DFT results

Task: estimate the r2SCAN result for the sulfur-gallium pair (S$_\text{O}$–Ga$_\text{Si}$) in alpha-quartz silicon dioxide (P3$_{2}$21) (charge +2, C1 symmetry, local vibrational mode: the only one, mainly a stretch of O-S, in a phonon gap) (remark: its lab check passed, but had no case like this; may lie within the host's longitudinal optical band).
Answer: vibrational frequency in the harmonic approximation 893 1/cm and vibrational frequency in the harmonic approximation with the defect's sulfur-32 replaced by sulfur-34 886 1/cm

Q: What does rev-vdW-DF2 give for the band of the antisymmetric N-H stretch of weakly hydrogen-bonded NH2 bonded to Si (one mode per cell) at the reacting site after the step N-HfCl3* + N2H4 → N-HfCl2(NHNH2)* + HCl (earlier: HfCl4 binds at N-H and loses Cl as HCl) on β-Si$_{3}$N$_{4}$(0001) with surface densities of 6.0 nm⁻² for NH$_{2}$ and 6.0 nm⁻² for NH (1.5 nm² cell) (remark: such values missed their lab check in r2SCAN+rVV10; the product may have lower forms)?
A: The vibrational frequency in the harmonic approximation is 3489 1/cm.

Task: estimate the r2SCAN result for the silicon-carbon pair (Si$_\text{Hf}$–C$_\text{O}$) in HfO$_{2}$ (hafnium dioxide) (Pca2$_{1}$) (charge +4, at a 4-fold site of O, C1 symmetry, local vibrational mode: the 2nd highest of 5, mainly a stretch of O-C) (remark: its lab check passed, but had no case like this).
Answer: vibrational frequency in the harmonic approximation 1403 1/cm, harmonic vibrational wavenumber after ¹²C → ¹³C isotopic substitution of the defect's C 1367 1/cm and harmonic vibrational frequency with ¹⁸O substituted for ¹⁶O at an O site 1.28 Å from the defect C atom 1378 1/cm

Q: What does r2SCAN give for the vacancy-aluminum pair (v$_\text{O}$–Al$_\text{Y}$) in cubic yttrium(III) oxide (charge 0, C1 symmetry, local vibrational mode: the only one found about its light atoms, mostly of atoms other than the defect's Al) (remark: its lab check passed, but had no case like this; may lie within the host's longitudinal optical band)?
A: The vibrational frequency in the harmonic approximation is 626 1/cm.

Task: estimate the r²SCAN+rVV10 result for the band of the torsion of CH3 bonded to C (mixed with the skeletal bend at N bonded to two C and Si; one mode per cell) at the reacting site before the step O-SiH2(NEt2)* + H2O → O-SiH2(OH)* + HNEt2 (earlier: SiH2(NEt2)2 binds at O-H and loses NEt2 as HNEt2) on InGaZnO$_{4}$ (amorphous, surface OH: 6.9 nm⁻²) (1.2 nm² cell) (remark: such values missed their lab check in r2SCAN+rVV10; one small patch, and a learned potential made the glass).
Answer: vibrational frequency in the harmonic approximation 345 1/cm and harmonic frequency of the deuterated isotopologue (D replacing H) 286 1/cm

Task: estimate the HSE06 at r²SCAN's lattice result for the boron self-interstitial (B$_\text{i}$) in c-boron nitride (charge 0, C2v symmetry, local vibrational mode: the 3rd highest of 3) (remark: may lie within the host's longitudinal optical band).
Answer: vibrational frequency in the harmonic approximation 1359 1/cm

Q: What does r²SCAN+rVV10 give for the band of the bend of SiH bonded to three Si (the lower in wavenumber of 2 such; 2 modes per cell) at the reacting site after the step Ge2H6(g) → GeH3* + GeH3* (at two bonded surface atoms (bare Ge and bare Ge)) on Si(110) surface with all other sites capped by H (1.3 nm² cell) (remark: the product may have lower forms)?
A: The mean harmonic wavenumber weighted by IR intensity is 616 1/cm and the harmonic frequency of the deuterated isotopologue (D replacing H) is 463 1/cm.